TiN (titanium nitride) (Fm3̄m, no. 225), under a constant hydrostatic tension of 2 GPa, in tension along [111], other stresses relaxed, stress and strain counted from the hydrostatic state by r²SCAN (remark: past the first instability in r2SCAN) → H(ε = 30%) − H(ε = 0) in tension 949.2 meV/atom, H(ε = 32.5%) − H(ε = 0) in tension 1087.9 meV/atom, H(ε = 35%) − H(ε = 0) in tension 1231.3 meV/atom, H(ε = 37.5%) − H(ε = 0) in tension 1378.3 meV/atom, H(ε = 40%) − H(ε = 0) in tension 1527.9 meV/atom, H(ε = 42.5%) − H(ε = 0) in tension 1678.7 meV/atom
Si (silicon) (Fd3̄m, no. 227), under a constant hydrostatic tension of 2 GPa, in tension along [100], other stresses relaxed, stress and strain counted from the hydrostatic state by r²SCAN → H(ε = 15%) − H(ε = 0) in tension 191.4 meV/atom, H(ε = 17.5%) − H(ε = 0) in tension 257.5 meV/atom, H(ε = 20%) − H(ε = 0) in tension 331.2 meV/atom, H(ε = 22.5%) − H(ε = 0) in tension 410.7 meV/atom, H(ε = 25%) − H(ε = 0) in tension 494.1 meV/atom, H(ε = 27.5%) − H(ε = 0) in tension 579.8 meV/atom
Ge (germanium) (Fd3̄m, no. 227), under a constant hydrostatic pressure of 4 GPa, in tension along [111], other stresses relaxed, stress and strain counted from the hydrostatic state by r²SCAN → H(ε = 1%) − H(ε = 0) in tension 1.2 meV/atom, H(ε = 2.5%) − H(ε = 0) in tension 7.1 meV/atom, H(ε = 5%) − H(ε = 0) in tension 27.7 meV/atom, H(ε = 7.5%) − H(ε = 0) in tension 60.0 meV/atom, H(ε = 10%) − H(ε = 0) in tension 102.2 meV/atom, H(ε = 12.5%) − H(ε = 0) in tension 152.2 meV/atom
CoSi₂ (cobalt disilicide) (Fm3̄m, no. 225), fluorite-type structure, under a constant hydrostatic pressure of 8 GPa, in tension along [100], other stresses relaxed, stress and strain counted from the hydrostatic state by r²SCAN (remark: run without spin, though a magnetic state lies lower at the highest stress; past the first instability in r2SCAN) → H(ε = 30%) − H(ε = 0) in tension 350.5 meV/atom, H(ε = 32.5%) − H(ε = 0) in tension 407.7 meV/atom, H(ε = 35%) − H(ε = 0) in tension 468.7 meV/atom, H(ε = 37.5%) − H(ε = 0) in tension 532.9 meV/atom, H(ε = 40%) − H(ε = 0) in tension 599.9 meV/atom, H(ε = 42.5%) − H(ε = 0) in tension 669.3 meV/atom
Ta (tantalum) (Im3̄m, no. 229), under a constant hydrostatic tension of 2 GPa, in tension along [111], other stresses relaxed, stress and strain counted from the hydrostatic state by r²SCAN (remark: the structure may change to another form before the highest stress; past the first instability in r2SCAN) → H(ε = 35%) − H(ε = 0) in tension 631.6 meV/atom, H(ε = 37.5%) − H(ε = 0) in tension 700.8 meV/atom, H(ε = 40%) − H(ε = 0) in tension 769.3 meV/atom, H(ε = 42.5%) − H(ε = 0) in tension 835.0 meV/atom
Mo (Im-3m), under a constant hydrostatic pressure of 4 GPa, in shear on (112) along [-1-11], other stresses relaxed, stress and strain counted from the hydrostatic state by r²SCAN → strain enthalpy ΔH at shear strain γ = 1.4% 1.3 meV/atom, strain enthalpy ΔH at shear strain γ = 3.5% 8.4 meV/atom, strain enthalpy ΔH at shear strain γ = 7% 33.5 meV/atom, strain enthalpy ΔH at shear strain γ = 10.5% 73.5 meV/atom, strain enthalpy ΔH at shear strain γ = 14% 125.4 meV/atom, strain enthalpy ΔH at shear strain γ = 17.5% 183.9 meV/atom
InP (indium phosphide) (F4̄3m, no. 216), under a constant hydrostatic pressure of 4 GPa, in shear on (111) along [11-2], other stresses relaxed, stress and strain counted from the hydrostatic state by r²SCAN → strain enthalpy ΔH at shear strain γ = 1.4% 0.4 meV/atom, strain enthalpy ΔH at shear strain γ = 3.5% 2.3 meV/atom, strain enthalpy ΔH at shear strain γ = 7% 8.9 meV/atom, strain enthalpy ΔH at shear strain γ = 10.5% 19.2 meV/atom, strain enthalpy ΔH at shear strain γ = 14% 32.5 meV/atom, strain enthalpy ΔH at shear strain γ = 17.5% 48.5 meV/atom
TaN (tantalum nitride) (P6̄m2, no. 187), WC-type structure, under a constant hydrostatic pressure of 4 GPa, in tension along [2-1-10], other stresses relaxed, stress and strain counted from the hydrostatic state by r²SCAN → H(ε = 1%) − H(ε = 0) in tension 2.0 meV/atom, H(ε = 2.5%) − H(ε = 0) in tension 12.1 meV/atom, H(ε = 5%) − H(ε = 0) in tension 46.4 meV/atom, H(ε = 7.5%) − H(ε = 0) in tension 99.7 meV/atom, H(ε = 10%) − H(ε = 0) in tension 168.2 meV/atom, H(ε = 12.5%) − H(ε = 0) in tension 249.0 meV/atom
GaAs (gallium arsenide) (F4̄3m, no. 216), under a constant hydrostatic tension of 2 GPa, in tension along [100], other stresses relaxed, stress and strain counted from the hydrostatic state by r²SCAN → H(ε = 30%) − H(ε = 0) in tension 479.2 meV/atom, H(ε = 32.5%) − H(ε = 0) in tension 543.1 meV/atom, H(ε = 35%) − H(ε = 0) in tension 606.3 meV/atom, H(ε = 37.5%) − H(ε = 0) in tension 667.1 meV/atom